Computed values

According to rev-vdW-DF2, HI on Pt(111) (remark: some starts fell apart, so it may be short-lived) has a change in zero-point vibrational energy (ZPVE) upon adsorption of 0.03 eV, a sum of net atomic Bader charges over the adsorbate of 0.31 e, a change in work function due to adsorption of one adsorbate per 1.29 nm² of -0.71 eV and a highest unscaled harmonic adsorbate frequency ω_max of 2084 1/cm.
According to LAK + Landauer transport, the C-doped Σ17(530)[001] symmetric tilt grain boundary in bcc W (interstitial segregant, 3.42 atoms/nm² of boundary) (remark: the same calculation in r2SCAN missed its lab check on pure metals' clean boundaries; the solute changed the boundary's structure; may not be converged) has a solute contribution to the specific grain boundary resistance of -0.39 fΩ m², an area-specific resistance of 1.38 fΩ m², a ⟨R⟩, average electron reflection probability of 50.2 % and a Landauer conductance per unit area of 0.3649 ×10¹⁵ S/m².
At the PBEsol level, polar orthorhombic (Pca21) Hf0.5Zr0.5O2 with Ba on 3.12% of the cation sites and compensating vacancies on 1.56% of the O sites (clamped to the polar phase's (001) plane at 0% biaxial strain, in its own lowest orientation, one quasi-random Zr16Hf15BaO63 cell) (remark: not checked against measurements) shows a short lattice constant of the pseudocubic cell of 5.037 Å, an intermediate axis length of the pseudocubic unit cell of 5.084 Å and a long-axis lattice parameter of the pseudocubic cell of 5.262 Å.
According to r²SCAN+rVV10//rev-vdW-DF2, the surface reaction CH3OH_ads → CH2OH_ads + H_ads on Mo(321) with 3.0 × 10¹⁴ cm⁻² of preadsorbed (CH3)3CN (slab area 1.67 × 10⁻¹⁴ cm² per cell) (remark: not checked against measurements; the layer has a lower arrangement that the search missed; the search may have missed a lower arrangement of the layer) has a reaction energy for separately adsorbed reactants and products of -0.91 eV.
At the HSE06 level, an interstitial Au atom in tetragonal ordered Mg0.5Zn0.5Se (P-4m2) (chemically ordered alloy) shows an Au–Se nearest-neighbour bond length for charge +1 of 2.40 Å and an Au–Mg nearest-neighbour bond length for charge -1 of 2.71 Å.
According to LDA on r²SCAN+rVV10 geometries, a slab model of the orthorhombic Pca21 ZrO2 (001) surface (free-standing, 6 cation layers) (polar axis [001], 1×2 slab with 2 OH⁻ added to the positively poled face and 2 H⁺ to the negatively poled face, 1 Zr replaced by Zn and 1 O removed per 53 Å² cell, Zn in the outermost cation layer of the negatively poled face) (remark: not checked against measurements) has an energy of solution with wurtzite ZnO as reactant and monoclinic ZrO2 as product of -0.235 eV per Zn.
According to PBE0-D3(BJ)/SMD//B3LYP-D4, aqueous Si–Si hydrolysis of the silicon model cluster Si(OH)3–Si(SiH3)3 (3 additional explicit water molecules, pure water, associative mechanism) (remark: this method missed its lab check) has a Gibbs free energy barrier at 25 °C (largest rise from the reactants or any preceding minimum) of 65.4 kJ mol⁻¹ and a log10 of the pseudo-first-order Eyring rate constant per bond in s⁻¹ at 25 °C in pure water of 1.3.
At the rev-vdW-DF2 level, atomic I adsorbed on Co/Si-terminated CoSi(100) precovered with 3.2 Me-amd per nm² (1.56 nm² cell, Me-amd: N,N'-dimethylacetamidinate) (remark: this method missed its lab check on clean surfaces; the layer has a lower arrangement that the search missed) shows a ΔE_ads (negative for stable adsorption) of -2.61 eV.
According to LAK ΔSCF on r²SCAN geometries, an O atom (neighbours Ga at 1.90 Å (which has 4 O), Zn at 2.00 Å (4 O), Zn at 2.08 Å (4 O), In at 2.45 Å (6 O), Zn at 2.50 Å (5 O)) in amorphous In-Ga-Zn oxide (In:Ga:Zn = 2:1:3) (defect-free, quenched sample 4) (remark: not checked against measurements; a learned potential made the glass) has a ΔE_B(O 1s) with respect to the pristine-film O average of 0.49 eV.
At the r²SCAN+rVV10 level, tetragonal P42/nmc ZrO2 with Ho substituting 6.25% of the cation sites and charge-compensating vacancies on 1.56% of the O sites (zero external stress, random alloy modelled by one Zr30Ho2O63 SQS) (remark: this method missed its lab check) shows a mean static relative permittivity at constant strain of 41.0, a minimum principal value of the static relative permittivity tensor at fixed strain of 20.8, a median principal value of the static relative permittivity tensor, constant strain of 50.7 and a largest principal static relative permittivity ε^S of 51.6.
At the HSE06 ΔSCF on r²SCAN+rVV10 geometries level, a surface O atom (bonded to 3 Hf; 3.9 Å below the adsorbate-free surface's top heavy atom) beside reacted SiH3Cl (split into SiH3 (on O) and Cl (on Hf)) on amorphous HfO2 surface with OH at an areal density of 6.7 nm⁻² (adsorption density 0.84 nm⁻²) (remark: its lab check passed, but had no case like this; one small patch, and a learned potential made the glass; other products may be lower) shows a BE(O 1s) relative to E_vac of the surface prior to adsorption (single-line experimental calibration) of 534.19 eV and an O 1s relative binding energy (substrate line set to zero) of -0.16 eV.
At the rev-vdW-DF2 level, the reaction Al(iPr-amd)(CH3)* → Al(iPr-amd)* + CH3* on Co(0001) (iPr-amd: N,N'-diisopropylacetamidinate) (remark: this method puts whole depositions too far uphill) shows a reaction energy for separately adsorbed reactants and products of -0.38 eV.